First-principles data

A vacancy of Al in theta-Al2O3 in C2/m (charge -2, spin 1/2, on the Al site with 4 O at a mean 1.77 Å, about Cs symmetry, nucleus: Al with 6 O at 1.85 to 2.02 Å, 1.9 Å from the atom with the most spin, mean of 2 alike) was studied in HSE06, where its ²⁷Al quadrupolar coupling constant equals 3.58 MHz, its asymmetry parameter η equals 0.36, its ∫(ρ↑ − ρ↓) dV over the atom's Voronoi cell equals -0.005 electrons, its local s-channel spin population (PAW-sphere projection) equals -0.003 electrons, its PAW-sphere p spin population of the atom equals -0.005 electrons and its integrated d spin density inside the atomic PAW sphere equals -0.001 electrons.
A vacancy–hydrogen defect pair (V_N–H_i) in wurtzite aluminum nitride in P6_3mc (charge -1, spin 1/2, about C1 symmetry, nucleus: Al with 4 N at 1.87 to 1.89 Å, 3.08 Å from the atom with the most spin) was studied in DD-PBE0 on HSE06 geometries, where its ²⁷Al quadrupolar coupling constant equals 0.91 MHz and its ∫(ρ↑ − ρ↓) dV over the atom's Voronoi cell equals 0.009 electrons.
Within PBEsol on HSE06 geometries, silicon-site aluminum in zircon-type hafnium orthosilicate (charge 0, spin 1/2, about Cs symmetry, nucleus: Al with 4 O at 1.70 to 1.82 Å, part of the defect, 1.82 Å from the atom with the most spin) (remark: a lower, rearranged state exists; the sign means little, as η is near 1) is found to have a ²⁷Al quadrupolar coupling constant of 11.3 MHz.
Within HSE06, substitutional aluminum in cubic C (carbon) in Fd-3m (charge +1, spin 1, about C3v symmetry, nucleus: Al with 4 C at 1.76 to 1.81 Å, part of the defect, 1.81 Å from the atom with the most spin) (remark: probably depends on the cell's size) is found to have a ²⁷Al quadrupolar coupling constant of -19.4 MHz, an asymmetry parameter η of 0.00, a ∫(ρ↑ − ρ↓) dV over the atom's Voronoi cell of 0.113 electrons, a local s-channel spin population (PAW-sphere projection) of -0.007 electrons, a PAW-sphere p spin population of the atom of 0.108 electrons and an integrated d spin density inside the atomic PAW sphere of 0.046 electrons.
An aluminum–vacancy defect pair (Al_Hf–V_O) in baddeleyite-type hafnia (charge 0, spin 1/2, on the O site with 3 Hf at a mean 2.08 Å, about C1 symmetry, nucleus: Al with 5 O at 1.84 to 2.05 Å, part of the defect, 4.31 Å from the atom with the most spin) was studied in r²SCAN on HSE06 geometries, where its ²⁷Al quadrupolar coupling constant equals 8.39 MHz and its ∫(ρ↑ − ρ↓) dV over the atom's Voronoi cell equals 0.064 electrons.